First-principles data

FH$_{5}$KNa$_{5}$ (space group C2/m, #12)
functional: r²SCAN+rVV10
calculated density: 1.67 g/cm³
E$_{compound}$ − E$_{competing}$ phases: 33 meV per atom
cohesive energy (E$_{coh}$): 2.31 eV/atom

AuGeMg (space group F-43m, #216)
functional: r²SCAN
formation energy: -0.36 eV/atom

O$_{2}$RbY (space group P6$_{3}$/mmc, #194)
functional: a fit to the RPA's screening (on r²SCAN's bands)
screening parameter μ: 1.40 Å⁻¹

NSbTh (space group I4/mmm, #139), wavelength: 1064, thickness: 10
functional: r²SCAN, for the best-conducting or the mean polarisation
E$_{pl}$ of the lowest plasmon mode (best-conducting or average polarization): 10.91 eV

H$_{7}$Mg$_{2}$Rh (space group Fm-3m, #225)
functional: r²SCAN
calculated density: 3.64 g/cm³
cohesive energy (E$_{coh}$): 2.69 eV/atom

ZB gallium monoarsenide
functional: r²SCAN
static k value: 13.6
observed: static permittivity = 12.9 (at 10 GHz)

AlCuSeTe (space group Pmm2, #25)
functional: HSE
calculated energy gap: 1.33 eV

stannous selenide (space group C2/m, #12)
functional: r²SCAN
calculated density: 5.74 g/cm³
E$_{compound}$ − E$_{competing}$ phases: 12 meV per atom
cohesive energy (E$_{coh}$): 3.34 eV/atom
observed: SnSe (Pnma): density = 6.18 g/cm³ (theoretical (fully dense) density), cohesive energy = 619 kJ/mol (heats of formation)